Compound; System; Method; Remark; Result
anatase TiO₂ supercell of 8 formula units with 1 Ti replaced by Mg and 1 O vacancy; lowest arrangement found, stress-free, space group Cm; r2SCAN+rVV10; "not checked against measurements; the anatase cell is probably only metastable"; "average Ti bond length 1.916 Å; effective co-ordination number of titanium 5.4; average Mg bond length 2.014 Å; effective co-ordination number of magnesium 4.8"
wurtzite Zn₀.₆₇Mg₀.₃₃O with 8.33% Sr on the cation sublattice; stress-free, one quasi-random Zn28Mg16Sr4O48 cell, single domain; PBEsol; not checked against measurements; "e33 1.51 C/m2; e31 -0.56 C/m2; e15 -0.48 C/m2; e31,f -1.45 C/m2"
anatase-structured TiO₂–ZrO₂ ordered as a (100) superlattice; 1 and 1 cation planes in turn, stress-free, space group P21/m; HSE06 on r2SCAN+rVV10 geometries; not checked against measurements; calculated band gap E_g 4.21 eV
gas-phase reaction InH3(PH3) → InH3 + PH3; -; a collision-limit estimate on r2SCAN-D4//PBE0-D3(BJ); not checked against measurements; "log10 of the upper-bound first-order rate constant (s⁻¹) in the high-pressure limit at 200 °C 10.9; log10 of the upper-bound first-order rate constant (s⁻¹) in the high-pressure limit at 300 °C 11.7; log10 of the upper-bound first-order rate constant (s⁻¹) in the high-pressure limit at 400 °C 12.3"
non-crystalline InGaZnO₄ formed by cooling at 3 kelvin per picosecond; "O atom (bonded to 2 In, 1 Ga and 1 Zn; 3.03 Å from the defect) at an O vacancy holding two H (charge +2; as one H on metal and a hydroxyl; the missing O was bonded to 2 In and 1 Ga; nearest metals Ga at 1.9 Å, In at 2.0 Å, In at 2.3 Å, Ga at 3.3 Å and Zn at 3.6 Å)"; LAK on r2SCAN geometries; "such values missed their lab check; a learned potential made the glass; the sign means little, as η is near 1"; ¹⁷O quadrupole coupling C_Q (eQV_zz/h) -2.39 MHz
bare CoSi2(111), ending in a Si-Co-Si trilayer; intact adsorbed COS, coverage 0.91 per nm²; r2SCAN on r2SCAN+rVV10 geometries; at best metastable, as a reacted form is lower; post-adsorption work function φ 5.20 eV
H_i in a-Ga-Zn-O (Ga:Zn = 2:1); mean over 3 sites with 2 Zn around the site, Fermi level at the conduction band minimum, against ½H2; HSE06; "a learned potential made the glass; not checked against measurements"; DFE in charge state -1 (hydride only in charge state -1) 0.09 eV
reaction 2 TiAl(s) + H2(g) → TiAl2(s) + TiH2(s); -; r2SCAN+rVV10//rev-vdW-DF2; not checked against measurements; "E_elec(products) − E_elec(reactants) -1.34 eV; reaction free energy at 200 °C with each gas at 1 bar -0.57 eV; reaction free energy at 300 °C with each gas at 1 bar -0.42 eV; reaction free energy at 400 °C with each gas at 1 bar -0.27 eV"